First-principles data

| Formula | Space group | System | Theory | Remark | Overall energy of reaction per atom etched [eV] |
|---|---|---|---|---|---|
| fluorinated anatase TiO2(101) (10.3 F nm⁻²) | - | reaction Ti* + 4 F* + 2 HCOOH(g) → Ti vacancy + TiF2(HCOO)2(g) + 2 HF(g) at a top Ti atom (originally bonded to 4 O and 2 F), periodic surface cell, 1.16 nm² in area | rev-vdW-DF2//r2SCAN+rVV10 | r2SCAN+rVV10 missed its lab check on which materials etch | 3.68 |
| bulk Y2O3 | Ia-3 | etch reaction 1/2 Y2O3(s) + 3 HCl(g) + 2 CH3CN(g) → YCl3(CH3CN)2(g) + 1.5 H2O(g) | r2SCAN+rVV10 | - | -1.07 |
| (001)-oriented SnF4 surface | - | reaction Sn* + 4 F* + 4 HBr(g) → Sn vacancy + SnBr4(g) + 4 HF(g) at a top Sn atom (originally bonded to 6 F), periodic surface cell, 1.65 nm² in area | r2SCAN+rVV10 | this method missed its lab check on which materials etch | 2.40 |
| bulk MgO crystal | Fm-3m | etch reaction MgO(s) + 2 HCl(g) + 2 PEt3(g) → MgCl2(PEt3)2(g) + H2O(g) | HSE06-D3(BJ)//r2SCAN+rVV10 | only r2SCAN+rVV10 has a lab check's verdict | -0.86 |